First-principles data

| crystal | symmetry | case | functional | remark | result |
|---|---|---|---|---|---|
| Al₃TaTi₂(010) surface | Cmmm | 17.8 Å film | DFT-PBEsol | - | vacuum work function 4.01 eV |
| Mg₃MnO₄(100) surface | I4/mmm | 8.5 Å film | r2SCAN+rVV10 | not the ground state | ionization energy 2.50 eV |
| AgIrLa₂Zn | P1̄ | - | BEEF-vdW | - | DOS near E_F (about ±0.4 eV) 0.711 states/eV per atom |
| LiZnCl3 | Cmc21 | sheet, 2 layers | GLLB-SC | - | m_h* (harmonic average over directions) 4.654 m_0 |
| Ba₂CaGe₃La₃Sn₃ | C2 | - | DFT-PBEsol | - | computed band gap E_g 0.00 eV |
| Fe₇MnNi₃Pt₃ | P4mm | - | BLYP | - | DOS near E_F (about ±0.4 eV) 0.997 states/eV per atom; spin polarization near E_F -30.49 %; largest on-site spin moment 2.787 Bohr magnetons |
| RuTa₂(110) surface | P4/mmm | 6.7 Å film | PET-OMAD-S (machine-learned potential) | - | specific surface energy 2.58 J/m2 |
| Pd₆SiZn(100) surface | I4/mmm | 6.1 Å film | r2SCAN+rVV10 | - | vacuum work function 5.09 eV |